Simulation summary

## NiAs-type VP
r²SCAN results
max. atomic moment: 1.14 Bohr magnetons
spontaneous magnetization: 0.00 T
magnitude of the spin polarisation P at the Fermi energy: 0.00 %
energy gain of the FM state over the most stable alternative spin configuration: -61 meV per magnetic atom

## CuPdHf (I4mm)
r2SCAN, from the Fermi surface results
mean plasma frequency: 4.46 eV

## ordered NiGe0.75Si0.25 (P21/m)
r2SCAN, from the Fermi surface results
mean plasma frequency: 5.08 eV

## TlEr3Te2 (Immm), (103) surface
r2SCAN+rVV10 results
surface energy per unit area: 0.79 J m⁻²

## chalcopyrite GaAgTe2
r2SCAN+rVV10 results
ΔHf: -0.30 eV/atom
expt.: formation enthalpy -140.2 kJ/mol

## Nd5GeSe4 (I4/m)
r²SCAN results
incompressibility: 74 GPa

## CoFe6Ge (P4/mmm)
r²SCAN results
magnetic moment: 2.22 μ_B/atom

## V6O11 (P-1), (103) surface
r2SCAN+rVV10 results
electron work function: 5.02 eV

## Fe3Co4Al (P4/mmm)
r²SCAN results
ΔHf: -0.31 eV/atom

## GaZn2NaTe4 (I-42m)
HSE results
computed smallest valence-to-conduction band separation at the same k-point: 1.89 eV

## GaMg2AgS4 (Pmn21), temperature: 300
derived from AMSET without the carriers' screening of phonons (r2SCAN's bands fitted to HSE06's, with spin-orbit coupling), and from the phonons' Boltzmann equation (r2SCAN+rVV10) results
figure of merit zT at 600 K and optimal hole doping, with κl scaled from its 300 K value: 0.15

## Ag4Pd3 (R-3m)
r²SCAN results
incompressibility: 136 GPa

## SrSiO3 (P-1)
Boltzmann equation in the hybrid HSE06 results
relative coherence contribution to the lattice thermal conductivity at 300 K (BTE, HSE06): 14.57 %
κph anisotropy ratio (max/min, 300 K, HSE06-BTE): 1.67
lattice contribution to the thermal conductivity at 300 K, minimized over direction (Boltzmann equation, HSE06 hybrid functional): 1.69 W m-1 K-1
HSE06 average phonon linewidth-to-frequency ratio at 300 K: 2.3 %
orientationally averaged κph at T = 300 K from the BTE with HSE06 force constants: 2.17 W m-1 K-1

## InCrTeO6 (P321), temperature: 300
Boltzmann equation in the hybrid HSE06 results
remark: without scattering by spins
Tr(κph)/3 at 300 K at the HSE06 level: 13.57 W m-1 K-1
lattice contribution to the thermal conductivity at 300 K, minimized over direction (Boltzmann equation, HSE06 hybrid functional): 13.40 W m-1 K-1
κph anisotropy ratio (max/min, 300 K, HSE06-BTE): 1.02

## In2Ba3P4 (C2/c)
HSE results
a-axis lattice thermal conductivity at 300 K (BTE, HSE06): 1.34 W m-1 K-1
lattice thermal conductivity along the b axis at 300 K from the Boltzmann transport equation with HSE06: 1.29 W m-1 K-1
HSE06 lattice thermal conductivity κ_lat in the c direction at 300 K from the phonon Boltzmann equation: 1.15 W m-1 K-1
phonon mean free path at 50% cumulative lattice thermal conductivity at 300 K (BTE, HSE06): 41.2 nm
average isotopically pure lattice thermal conductivity at 300 K (BTE, HSE06): 1.26 W m-1 K-1
relative contribution of four-phonon processes to the scattering of heat-carrying modes at 300 K, from the Boltzmann transport equation with HSE06: 12.6 %

## spinel Cr2CdS4 (Fd-3m)
r²SCAN results
shear modulus: 34 GPa
E: 92 GPa

## ZnHf3N (Cmcm)
r²SCAN results
crystal density: 12.56 g/cm³
decomposition energy (negative if stable): -50 meV per atom
crystal binding energy relative to isolated atoms: 6.10 eV/atom
D(EF): 0.61 per eV per atom

## Sc3Mg2Tc (Cmmm)
revTPSS results
crystal density: 3.73 g/cm³
D(EF): 0.81 per eV per atom

## As2SO6 (P21212)
Boltzmann equation in r2SCAN+rVV10 results
mode-averaged phonon linewidth normalized by frequency at 300 K in r2SCAN with van der Waals corrections: 14.6 %

## Ga2GeO5 (Pnnm)
HSE results
computed smallest valence-to-conduction band separation at the same k-point: 4.51 eV
computed Eg (with SOC): 4.51 eV

## NaVHAs2O8 (Pc)
r2SCAN+U results
crystal density: 3.86 g/cm³
decomposition energy (negative if stable): 76 meV per atom

## Co2KN2 (I4/mcm)
r2SCAN+rVV10 results
majority-minus-minority spin polarisation of the current: 0.00 %
Fermi velocity (RMS average): 4.79 10⁵ m/s
lowest intraband plasma frequency over all polarization directions: 0.11 eV
ρ × λ: 49.0 10⁻¹⁶ Ω m²
best-axis resistivity scaling figure of merit ρ0 × λ: 32.7 10⁻¹⁶ Ω m²
a-axis plasma frequency: 2.73 eV

## Nb12Na3O31 (Pm)
r²SCAN results
crystal density: 4.71 g/cm³
decomposition energy (negative if stable): 66 meV per atom
crystal binding energy relative to isolated atoms: 6.45 eV/atom

## Co7Mn (Fm-3m)
r²SCAN results
magnetic moment: 1.98 μ_B/atom

## RhSbTe (P213), (201) surface
r²SCAN results
surface energy per unit area: 1.10 J m⁻²

## CaAgZn (Pnma)
r²SCAN results
crystal density: 5.42 g/cm³
decomposition energy (negative if stable): -1 meV per atom
crystal binding energy relative to isolated atoms: 2.44 eV/atom
D(EF): 0.55 per eV per atom

## hexagonal YGaO3 (P63cm)
HSE results
computed smallest valence-to-conduction band separation at the same k-point: 4.73 eV

## ZnCaSi (P63/mmc)
r²SCAN results
r2SCAN square-wire resistivity ρ (w = 8 nm, T = 300 K, any SOC correction included): 174.9 uOhm cm
Drude relaxation time at 300 K (r2SCAN, with any spin-orbit correction): 27.0 fs
phonon-limited resistivity at 77 K from the Ziman formula (r2SCAN, including any spin-orbit correction): 10.59 uOhm cm
unscreened plasma frequency (r2SCAN, spin-orbit corrected where applicable): 1.50 eV
(1/ρ)(dρ/dT) of the phonon-limited resistivity at 300 K in r2SCAN with any SOC correction: 0.374 % per K
ratio of worst-direction to best-direction resistivity in r2SCAN, after any SOC correction: 1.85

## NiCo3Si8 (Pm-3m)
r²SCAN results
computed E_gap: 0.00 eV

## NaBeSb (P63/mmc)
HSE results
computed smallest valence-to-conduction band separation at the same k-point: 2.12 eV
crystal density: 3.69 g/cm³
decomposition energy (negative if stable): -4 meV per atom
expt.: density 3.71 g/cm³ (Ni2In type, directly measured density)

## cristobalite-type BPO4
r²SCAN results
ΔHf: -2.47 eV/atom

## ordered Mg0.5Hg0.5GeP2 (I-4)
evGW0 results
computed E_gap: 1.94 eV